Pd3Ge (P63/mmc) | MS-PBEl (remark: doubtful: it includes the strain energy of another functional's geometry) | formation energy per atom: -0.38 eV atom⁻¹